the reaction CH3CH(CH3)O* → CH3CHCH3* + O* on Si-terminated C54-TiSi2(111) / rev-vdW-DF2 / C-O distance in the transition state (breaking bond) 2.31 Å / magnitude of the transition state's imaginary frequency (rigid slab) 192 cm-1 / net Bader charge on the adsorbate in the transition state -1.14 e / zero-point correction to the forward barrier -0.13 eV
O loss from adsorbed HCO to give CH* and O* on β-Mo2N(001) with Mo/N termination / rev-vdW-DF2 / C-O distance in the transition state (breaking bond) 1.74 Å / magnitude of the transition state's imaginary frequency (rigid slab) 511 cm-1 / net Bader charge on the adsorbate in the transition state -1.30 e / zero-point correction to the forward barrier -0.06 eV
the reaction CCCC(C)O* → CCCCC* + O* on Al-terminated θ-CuAl2(001) / rev-vdW-DF2 (remark: the surface itself rearranges) / C-O distance in the transition state (breaking bond) 1.84 Å / magnitude of the transition state's imaginary frequency (rigid slab) 395 cm-1 / net Bader charge on the adsorbate in the transition state -4.69 e / zero-point correction to the forward barrier -0.06 eV
breakdown of CH3OH already adsorbed on ruthenium (0001) into CH3* and OH* / rev-vdW-DF2 / C-O distance in the transition state (breaking bond) 2.12 Å / magnitude of the transition state's imaginary frequency (rigid slab) 482 cm-1 / net Bader charge on the adsorbate in the transition state -0.27 e / zero-point correction to the forward barrier -0.16 eV
breakdown of COOH already adsorbed on rhodium (111) into CO* and OH* / rev-vdW-DF2 / C-O distance in the transition state (breaking bond) 1.73 Å / magnitude of the transition state's imaginary frequency (rigid slab) 291 cm-1 / net Bader charge on the adsorbate in the transition state -0.37 e / zero-point correction to the forward barrier -0.08 eV
HCOOH* dissociation into HCO* and OH* on Mo(110) with 2.7 preadsorbed CH2CHCH2 per nm², periodic surface cell of 1.12 square nanometres / rev-vdW-DF2 / C-O distance in the transition state (breaking bond) 1.75 Å / magnitude of the transition state's imaginary frequency (rigid slab) 361 cm-1 / net Bader charge on the adsorbate in the transition state -1.20 e
surface reaction HCO_ads → CH_ads + O_ads on NiSi(010) terminated by both Ni and Si atoms (axis convention b < a < c) / rev-vdW-DF2 / C-O distance in the transition state (breaking bond) 2.13 Å / magnitude of the transition state's imaginary frequency (rigid slab) 307 cm-1 / net Bader charge on the adsorbate in the transition state -2.10 e / zero-point correction to the forward barrier -0.08 eV
CO2(ads) → CO(ads) + O(ads) on hexagonal MoSi2(10-11) (Si termination) / rev-vdW-DF2 / C-O distance in the transition state (breaking bond) 2.58 Å / magnitude of the transition state's imaginary frequency (rigid slab) 18 cm-1 / net Bader charge on the adsorbate in the transition state -1.81 e / zero-point correction to the forward barrier -0.07 eV
the reaction CHCO* → CHC* + O* on Co(0001) / rev-vdW-DF2 / C-O distance in the transition state (breaking bond) 1.80 Å / magnitude of the transition state's imaginary frequency (rigid slab) 515 cm-1 / net Bader charge on the adsorbate in the transition state -1.32 e / zero-point correction to the forward barrier -0.05 eV
reaction CO* → C* + O* on Ni-terminated δ-Ni2Si(100) (axes b < a < c) / rev-vdW-DF2 (remark: the surface itself rearranges; a much lower path may exist) / C-O distance in the transition state (breaking bond) 1.96 Å / magnitude of the transition state's imaginary frequency (rigid slab) 278 cm-1 / net Bader charge on the adsorbate in the transition state -2.12 e / zero-point correction to the forward barrier -0.05 eV
HCHO(ads) → CH2(ads) + O(ads) on the Ni(111) surface / rev-vdW-DF2 / C-O distance in the transition state (breaking bond) 1.80 Å / magnitude of the transition state's imaginary frequency (rigid slab) 526 cm-1 / net Bader charge on the adsorbate in the transition state -0.86 e / zero-point correction to the forward barrier -0.09 eV
splitting of CHOH* into CH* + OH* on the mixed aluminum/scandium-terminated Al3Sc(111) surface / rev-vdW-DF2 / C-O distance in the transition state (breaking bond) 1.97 Å / magnitude of the transition state's imaginary frequency (rigid slab) 363 cm-1 / net Bader charge on the adsorbate in the transition state -1.76 e / zero-point correction to the forward barrier -0.07 eV
decomposition of surface-bound CH3OH to surface-bound CH3 and OH on aluminum-terminated RuAl(100) / rev-vdW-DF2 (remark: a structure isn't fully relaxed) / C-O distance in the transition state (breaking bond) 2.28 Å / magnitude of the transition state's imaginary frequency (rigid slab) 253 cm-1 / net Bader charge on the adsorbate in the transition state -0.83 e / zero-point correction to the forward barrier -0.20 eV
CH2CHCHCH2O(ads) → CH2CHCHCH2(ads) + O(ads) on the Ir(211) surface / rev-vdW-DF2 / C-O distance in the transition state (breaking bond) 2.20 Å / magnitude of the transition state's imaginary frequency (rigid slab) 249 cm-1 / net Bader charge on the adsorbate in the transition state -0.55 e / zero-point correction to the forward barrier -0.08 eV
COH* → OH* + C* on W(110) / rev-vdW-DF2 / C-O distance in the transition state (breaking bond) 1.85 Å / magnitude of the transition state's imaginary frequency (rigid slab) 421 cm-1 / net Bader charge on the adsorbate in the transition state -1.32 e / zero-point correction to the forward barrier -0.04 eV
elementary step HCHO* + * → CH2* + O* on tetragonal WSi2(112) with Si termination / rev-vdW-DF2 (remark: the surface itself rearranges) / C-O distance in the transition state (breaking bond) 1.98 Å / magnitude of the transition state's imaginary frequency (rigid slab) 433 cm-1 / net Bader charge on the adsorbate in the transition state -1.91 e / zero-point correction to the forward barrier -0.09 eV
dissociation of adsorbed CH3C(O)CHC(C)O into CH3C(O)CHCC* and O* on Si-terminated CoSi2(111) / rev-vdW-DF2 / C-O distance in the transition state (breaking bond) 1.85 Å / magnitude of the transition state's imaginary frequency (rigid slab) 320 cm-1 / net Bader charge on the adsorbate in the transition state -3.68 e / zero-point correction to the forward barrier -0.06 eV
the reaction CO2* → CO* + O* on Al-terminated γ-TiAl(110) / rev-vdW-DF2 / C-O distance in the transition state (breaking bond) 1.67 Å / magnitude of the transition state's imaginary frequency (rigid slab) 218 cm-1 / net Bader charge on the adsorbate in the transition state -2.59 e / zero-point correction to the forward barrier -0.06 eV
the reaction CH3C(O)CC(CH3)O* → CH3CCC(CH3)O* + O* on Ru/Si-terminated CsCl-type RuSi(110) / rev-vdW-DF2 / C-O distance in the transition state (breaking bond) 1.98 Å / magnitude of the transition state's imaginary frequency (rigid slab) 315 cm-1 / net Bader charge on the adsorbate in the transition state -2.68 e / zero-point correction to the forward barrier -0.10 eV
the reaction CH3O* → CH3* + O* on Si-terminated NbSi2(10-12) / rev-vdW-DF2 (remark: a structure isn't fully relaxed; the surface itself rearranges) / C-O distance in the transition state (breaking bond) 2.10 Å / magnitude of the transition state's imaginary frequency (rigid slab) 419 cm-1 / net Bader charge on the adsorbate in the transition state -1.17 e / zero-point correction to the forward barrier -0.14 eV
loss of one O atom from adsorbed HCO to the Al/Rh-terminated RhAl(110) surface, leaving CH* and O* / rev-vdW-DF2 / C-O distance in the transition state (breaking bond) 1.81 Å / magnitude of the transition state's imaginary frequency (rigid slab) 456 cm-1 / net Bader charge on the adsorbate in the transition state -1.42 e / zero-point correction to the forward barrier -0.07 eV
loss of one O atom from adsorbed CH3O to the Al/Co-terminated CoAl(110) surface, leaving CH3* and O* / rev-vdW-DF2 / C-O distance in the transition state (breaking bond) 1.88 Å / magnitude of the transition state's imaginary frequency (rigid slab) 605 cm-1 / net Bader charge on the adsorbate in the transition state -0.95 e / zero-point correction to the forward barrier -0.11 eV
NCCHO(ads) → CHCN(ads) + O(ads) on the Cu(111) surface / rev-vdW-DF2 / C-O distance in the transition state (breaking bond) 2.02 Å / magnitude of the transition state's imaginary frequency (rigid slab) 406 cm-1 / net Bader charge on the adsorbate in the transition state -1.28 e / zero-point correction to the forward barrier -0.05 eV
reaction CH2C(O)CHC(CH2)O(a) → CH2CCHC(CH2)O(a) + O(a) on PtSi(011), Si termination, b < a < c axis convention / rev-vdW-DF2 (remark: the barrier may be too low, as DFT didn't follow the whole path) / C-O distance in the transition state (breaking bond) 2.30 Å / magnitude of the transition state's imaginary frequency (rigid slab) 189 cm-1 / net Bader charge on the adsorbate in the transition state -2.17 e / zero-point correction to the forward barrier -0.12 eV